compound	case	functional	remark	result
OH-terminated amorphous SiO2 (4.1 OH nm⁻²)	band of the bend of OH bonded to Si (mixed with the Si-O stretch of OH bonded to Si; the lower in wavenumber of 2 such; one mode per cell) at the reacting site before the step O-H* + O-SiH3* → (O)2SiH2* + H2 (earlier: SiH3(NiPr2) binds at O-H and loses NiPr2 as HNiPr2), 1.5 nm² cell	r2SCAN+rVV10	one small patch, and a learned potential made the glass	relative weight of the specified vibration in the band 42 %
quartz-type GeO2	phosphorus atom occupying a germanium lattice site complexed with a hafnium atom occupying a germanium lattice site, charge +1, C1 symmetry, local vibrational mode: the 3rd highest of 9, mainly a stretch of O-P	HSE06 at r2SCAN's lattice	its lab check passed, but had no case like this	vibrational frequency in the harmonic approximation 1094 cm^-1
β-Si3N4(0001) with NH2 and NH coverages of 6.0 and 6.0 nm⁻²	etch step (*N)2HfF2 + HF(g) → (*N)HfF3 + *NH (HF breaking the Hf-N back bond; once the site has reacted with 1 HF; Hf in place of the reacting Si atom; the site also has a dative bond to *NH; the site also has a dative bond to *NH2), 1.50 nm² cell	r2SCAN+rVV10	not checked against measurements; other bonds change too	reaction energy at the most favourable site found (product relative to separated reactants) -1.50 eV
gaseous TaCl4(OH)	name: tetrachloro(hydroxo)tantalum	binary-encounter-Bethe (BEB) theory on G0W0 levels//ωB97X-D3(BJ)	not checked against measurements	total electron-impact ionization cross section at 12 eV 0.155 Å²; total electron-impact ionization cross section at 15 eV 2.42 Å²; total electron-impact ionization cross section at 20 eV 7.27 Å²; total electron-impact ionization cross section at 30 eV 13.6 Å²; total electron-impact ionization cross section at 50 eV 18.6 Å²; total electron-impact ionization cross section at 70 eV 19.6 Å²